Simulation summary

amorphous GeSe₂ with one added Co atom, charge +2, mean over cells' lowest sites / r²SCAN (remark: a learned potential made the glass; the guest binds to a flaw of the glass in some cells) / Bader charge of Co: 0.79 e / net spin moment: 3 μB
bare CoSi₂(111) slab whose topmost trilayer is Si–Co–Si, surface Co atom (bonded to 7 Si, and to Br of the adsorbate; 0.5 Å below the adsorbate-free surface's top heavy atom) beside adsorbed atomic Br, coverage 0.91 per nm² / r2SCAN on r2SCAN+rVV10 geometries / Bader charge of Co (ground state): -0.79 e / Bader charge of Co (with the core hole, counting its charge): -0.55 e
bare Co(0001) surface, surface Co atom (bonded to 9 Co, and to N of the adsorbate; 0.2 Å above the adsorbate-free surface's top heavy atom; one of 2 alike) beside the adsorbed product of the step SiMe3* → SiMe2* + Me* (earlier: SiMe3(NMe2) dissociates at its bond to NMe2), coverage 1.19 per nm² / r2SCAN on r2SCAN+rVV10 geometries (remark: the product may have lower forms) / Bader charge of Co (ground state): 0.21 e / Bader charge of Co (with the core hole, counting its charge): 0.07 e / local spin moment of Co (ground state): 1.88 μB / local spin moment of Co (with the core hole): 0.53 μB
HfN (space group Fm-3m), Co on Hf's site / r²SCAN / Bader charge of Co: 0.81 e / magnetic moment of Co: 1.95 μB / relaxation volume: -2.5 Å³ / shortest Co-N distance: 2.30 Å
NbN (space group P6̄m2), interstitial Co (Coᵢ) diffusion / r²SCAN / Bader charge of Co (in the lowest state): -0.28 e / magnetic moment of Co (in the lowest state): 0.0 μB / relaxation volume (in the lowest state): 13.4 Å³ / shortest Co-N distance (in the lowest state): 1.86 Å / shortest Co-Nb distance (in the lowest state): 2.34 Å
W (space group Pm3̄n), vacancy-mediated Co diffusion, on W's site, paired with a vacancy of W / r²SCAN / Bader charge of Co (at the transition state): -0.24 e / magnetic moment of Co (at the transition state): 1.53 μB / relaxation volume (at the transition state): -10.6 Å³ / shortest Co-W distance (at the transition state): 2.46 Å
Co adatom on free-standing monovacancy graphene (one C atom missing), where it lands / r2SCAN+rVV10 / Bader charge of Co: 0.64 e / Hirshfeld moment of Co: 0.45 μB / net spin moment: 1 μB / shortest Co-C distance: 1.75 Å
1H-NbS₂ monolayer, free-standing, with one top-side S point vacancy and one Co atom, where it lands from above / rev-vdW-DF2 / Bader charge of Co: 0.09 e / Hirshfeld moment of Co: 1.76 μB / net spin moment: 2.07 μB / shortest Co-S distance: 2.31 Å / shortest Co-Nb distance: 2.54 Å